Simulation summary

With scalar-relativistic PBE0, we obtain for a pair of neutral Li and I atoms in vacuum (collision: head-on, energy: CM frame, electronic state: lowest found) (remark: not checked against measurements) an apsis of the collision at 1000 eV of 0.3395 Å and an apsis of the collision at 3000 eV of 0.206 Å.
With scalar-relativistic MP2, we obtain for a pair of neutral H and Ca atoms in vacuum (collision: head-on, energy: CM frame, electronic state: lowest found) (remark: not checked against measurements) an apsis of the collision at 1000 eV of 0.1343 Å and an apsis of the collision at 3000 eV of 0.0637 Å.
Calculations on a pair of neutral Si and Br atoms in vacuum (collision: head-on, energy: CM frame, electronic state: lowest found) with scalar-relativistic MP2 (remark: not checked against measurements) yield an apsis of the collision at 1000 eV of 0.502 Å and an apsis of the collision at 3000 eV of 0.3284 Å.
Calculations on a pair of neutral Co and Ba atoms in vacuum (collision: head-on, energy: CM frame, electronic state: lowest found) with scalar-relativistic CCSD(T) (remark: not checked against measurements; less sure, as one determinant describes the pair poorly) yield an apsis of the collision at 1 eV of 1.915 Å.
Calculations on a pair of neutral Mg and Br atoms in vacuum (collision: head-on, energy: CM frame, electronic state: lowest found) with scalar-relativistic CCSD(T) (remark: not checked against measurements) yield an apsis of the collision at 1 eV of 1.773 Å, an apsis of the collision at 3 eV of 1.684 Å, an apsis of the collision at 10 eV of 1.500 Å, an apsis of the collision at 30 eV of 1.250 Å, an apsis of the collision at 100 eV of 0.931 Å and an apsis of the collision at 1000 eV of 0.4749 Å.
With scalar-relativistic LDA, we obtain for a pair of neutral Na and Ca atoms in vacuum (collision: head-on, energy: CM frame, electronic state: lowest found) (remark: not checked against measurements) an apsis of the collision at 1000 eV of 0.4049 Å and an apsis of the collision at 3000 eV of 0.2463 Å.
Calculations on an isolated pair of neutral Co and Ni atoms (lowest electronic state found, head-on collision, by centre-of-mass energy) with scalar-relativistic MP2 (remark: not checked against measurements; far from CCSD(T), as second order isn't enough) yield an apsis of the collision at 30 eV of 1.144 Å.
With scalar-relativistic ωB97M-V, we obtain for a pair of neutral Be and Mn atoms in vacuum (collision: head-on, energy: CM frame, electronic state: lowest found) (remark: not checked against measurements) an apsis of the collision at 1000 eV of 0.2878 Å and an apsis of the collision at 3000 eV of 0.1709 Å.
Calculations on an isolated pair of neutral I and Bi atoms (lowest electronic state found, head-on collision, by centre-of-mass energy) with scalar-relativistic Hartree-Fock (remark: not checked against measurements; lacks spin-orbit coupling, which matters here) yield an apsis of the collision at 1 eV of 2.322 Å, an apsis of the collision at 3 eV of 2.185 Å, an apsis of the collision at 10 eV of 1.947 Å, an apsis of the collision at 30 eV of 1.670 Å and an apsis of the collision at 100 eV of 1.342 Å.
Calculations on a pair of neutral P and Ca atoms in vacuum (collision: head-on, energy: CM frame, electronic state: lowest found) with scalar-relativistic LDA (remark: not checked against measurements) yield an apsis of the collision at 1000 eV of 0.4397 Å and an apsis of the collision at 3000 eV of 0.2818 Å.
With scalar-relativistic ωB97M-V, we obtain for a pair of neutral I and Hf atoms in vacuum (collision: head-on, energy: CM frame, electronic state: lowest found) (remark: not checked against measurements) an apsis of the collision at 300 eV of 0.999 Å, an apsis of the collision at 1000 eV of 0.744 Å and an apsis of the collision at 3000 eV of 0.548 Å.
With scalar-relativistic r²SCAN, we obtain for a pair of neutral He and Tc atoms in vacuum (collision: head-on, energy: CM frame, electronic state: lowest found) (remark: not checked against measurements) an apsis of the collision at 300 eV of 0.4423 Å, an apsis of the collision at 1000 eV of 0.2653 Å and an apsis of the collision at 3000 eV of 0.1491 Å.
Calculations on an isolated pair of neutral Ti and As atoms (lowest electronic state found, head-on collision, by centre-of-mass energy) with scalar-relativistic LDA (remark: not checked against measurements) yield an apsis of the collision at 1000 eV of 0.534 Å and an apsis of the collision at 3000 eV of 0.3727 Å.
Calculations on a pair of neutral Fe and Rh atoms in vacuum (collision: head-on, energy: CM frame, electronic state: lowest found) with scalar-relativistic ωB97M-V (remark: not checked against measurements) yield an apsis of the collision at 1 eV of 1.707 Å, an apsis of the collision at 3 eV of 1.620 Å, an apsis of the collision at 10 eV of 1.450 Å, an apsis of the collision at 30 eV of 1.244 Å, an apsis of the collision at 100 eV of 1.014 Å and an apsis of the collision at 300 eV of 0.804 Å.
With scalar-relativistic MP2, we obtain for an isolated pair of neutral Al and Br atoms (lowest electronic state found, head-on collision, by centre-of-mass energy) (remark: not checked against measurements) an apsis of the collision at 1 eV of 1.663 Å, an apsis of the collision at 3 eV of 1.602 Å, an apsis of the collision at 10 eV of 1.461 Å, an apsis of the collision at 30 eV of 1.252 Å, an apsis of the collision at 100 eV of 0.954 Å and an apsis of the collision at 300 eV of 0.709 Å.
Calculations on a pair of neutral B and W atoms in vacuum (collision: head-on, energy: CM frame, electronic state: lowest found) with scalar-relativistic CCSD(T) (remark: not checked against measurements) yield an apsis of the collision at 1000 eV of 0.4153 Å and an apsis of the collision at 3000 eV of 0.271 Å.